Simulation summary

| Compound | Space group | Case | Method | Remark | Result |
|---|---|---|---|---|---|
| Ca-doped wurtzite ZnO with Ca on 25% of cation sites | - | (0001) film at -2% biaxial strain, one quasi-random Zn36Ca12O48 cell, single domain | r2SCAN+rVV10 | not checked against measurements | elastic constant C11 167 GPa; elastic constant C12 115 GPa; elastic constant C13 105 GPa; elastic constant C33 163 GPa; elastic constant C44 26 GPa |
| W(CO)6 adsorbed on fluorinated anatase TiO2(101), with 5.2 terminal F and 5.2 bridging F per nm² | - | coverage 0.86 per nm², intact | rev-vdW-DF2//r2SCAN+rVV10 | not checked against measurements; the gap nearly closes, so it's sensitive to the cell and method | adsorption energy (negative if bound) -0.36 eV |
| free-standing 2H-MoSe2 monolayer with La at the Mo site | - | - | hybrid DFT (HSE06) | a lower bound, as the guest's own compounds aren't counted; not checked against measurements | formation energy when neutral (Mo-rich, with La from double-hcp La) 1.55 eV; formation energy when neutral (Se-rich, with La from double-hcp La) -0.76 eV |
| α-quartz SiO2 | - | Ga-on-Si substitution complexed with a Sn-on-Si substitution (Ga_Si–Sn_Si), in its lowest form at each charge | hybrid DFT (HSE06) | not checked against measurements | relaxation volume (charge 0) 18.6 Å³ |
| amorphous In-Ga-Zn oxide (In:Ga:Zn = 2:1:3) | - | O atom (bonded to 2 In and 2 Zn; 2.67 Å from the defect) at interstitial H (charge -1; as a hydroxyl; nearest metals Zn at 2.5 Å, In at 2.5 Å, Zn at 2.5 Å, Zn at 2.6 Å and In at 2.7 Å) | LAK on r2SCAN geometries | such values missed their lab check; a learned potential made the glass; it may ionize in a larger cell; metals trap two of the electrons, and in HSE06 such forms are almost never as stable as charge +1 | quadrupole coupling C_Q of ¹⁷O -2.44 MHz |
| A-La2O3 | - | F-on-O substitution complexed with a Zr-on-La substitution (F_O–Zr_La), charge -1, spin 1/2, on the O site with 6 La at a mean 2.73 Å, about C1 symmetry, nucleus: Zr with 5 O at 2.05 to 2.20 Å, part of the defect, 4.22 Å from the atom with the most spin | r2SCAN on HSE06 geometries | the cell is far too small for this state; the isotropic part is numerically unsure by about 3 MHz; the isotropic part lacks core polarization; in a test radical the isotropic part was over 25% off the all-electron value | isotropic ⁹¹Zr hyperfine coupling a 1.12 MHz |
| [V(SO4)(H2O)5]⁺ in aqueous solution | - | octahedral, triplet, ligand bound by 1 sulfuryl O; ligand, in any protonation state: sulfate | ωB97M-V/SMD//B3LYP-D4 with no outer waters | - | intrinsic atomic orbital charge on V 1.52 e; intrinsic atomic orbital charge on the SO4 ligand -1.42 e; mean intrinsic atomic orbital charge per water ligand 0.18 e; intrinsic atomic orbital charge on the most positive H 0.453 e; spin population on V 1.98 |
| amorphous ternary oxide containing indium and zinc in a mole ratio of 1 to 2 | - | O atom (bonded to 2 In and 2 Zn; 3.71 Å from the defect) at an O vacancy (charge +2; the missing O was bonded to 2 In and 2 Zn; nearest metals Zn at 1.7 Å, In at 2.2 Å, In at 2.3 Å, Zn at 2.9 Å and Zn at 3.2 Å) | HSE06 on r2SCAN geometries | such values missed their lab check; a learned potential made the glass | quadrupole coupling C_Q of ¹⁷O 1.79 MHz |
| SiCH3 adsorbate on delta-Ni2Si(100) indexed with b < a < c, Ni termination, precovered with Si at 13.4 nm⁻² | - | 1.05 nm² cell | rev-vdW-DF2 | - | shortest bond from adsorbate Si to surface Ni 2.25 Å; shortest bond from adsorbate Si to surface Si 2.39 Å; C-H bond length within the adsorbate 1.10 Å; C-Si bond length within the adsorbate 1.89 Å |
| cubic Y2O3 | Ia-3 | Al-on-Y substitution complexed with a Hf-on-Y substitution (Al_Y–Hf_Y), charge +1, C1 symmetry | PBEsol at r2SCAN's lattice | the structure may be metastable in r2SCAN | mean distance from Al to 3 O neighbours (for the defect's Al) 1.846 Å |
| the gas-phase ligand exchange SnCl2 + SiF4 → SnClF + SiClF3 | - | - | CCSD(T)//ωB97X-D3(BJ) | not checked against measurements; its basis overbinds saddles with such heavy atoms, so the barrier is probably too low | transition-state enthalpy at 298 K (relative to the separated reactants, singlet path, step 1 of 2) 63.1 kJ/mol |
| ZnO(10-10) (wurtzite, clean surface) | - | Al atom (in CH3Al; bonded to C, and to 3 O of the surface) of the adsorbed product of the step AlMe2* → AlMe* + Me* (earlier: AlMe3 monomer dissociates at its bond to Me), coverage 0.75 per nm² | r2SCAN+rVV10 | the product may have lower forms | bond length Al-C 1.98 Å; shortest bond length Al-O (to the surface) 1.76 Å; longest bond length Al-O (to the surface) 1.83 Å; height above the adsorbate-free surface's top heavy atom 0.4 Å |
| O vacancy in the interfacial region between Al2O3 and the In-terminated InAs(001) substrate | - | 1.8 Å into the amorphous Al2O3 from interface 2, the lower cation-terminated (001) face of InAs against Al2O3, at a site bonded to 3 Al | hybrid DFT (HSE06) | one site in one model; one charge is only metastable; the defect moves or rebonds away from this site; not converged with the cell's size; a lower structure may be missing; this method missed its lab check; includes rebonding | mass-weighted displacement ΔQ between the charge states (+2/0) 19.6 amu^½ Å |
| gallium arsenide (GaAs) | - | Cr-on-Ga substitution (Cr_Ga), charge 0, spin 3/2, about C3v symmetry, nucleus: As with 4 Ga at 2.45 Å, 6.25 Å from the atom with the most spin, mean of 3 alike | hybrid DFT (HSE06) | the isotropic part lacks core polarization; in a test radical the isotropic part was over 25% off the all-electron value | principal ⁷⁵As hyperfine value (smallest in size) 4.37 MHz; principal ⁷⁵As hyperfine value (middle in size) 5.42 MHz; principal ⁷⁵As hyperfine value (largest in size) 5.50 MHz |
| Mo(110) (clean surface) | - | C atom (in C10H9Ni; bonded to H, 2 C and Ni; one of 4 alike) of reacted NiCp2 (split into C10H9Ni (on Mo) and H (on Mo)), coverage 0.89 per nm² | r2SCAN ΔSCF on r2SCAN+rVV10 geometries | its lab check passed, but had no case like this; other products may be lower | core-level C 1s binding energy (from the Fermi level, calibrated to one measured line) 284.10 eV |
| diffusion of O along the fcc Cu Σ5 (210)[001] symmetric tilt GB | - | - | DFT (r2SCAN) | this method missed its lab check | energy of the substitutional O above the most stable state of O there 0.25 eV; energy of the interstitial O above the most stable state of O there 0.00 eV |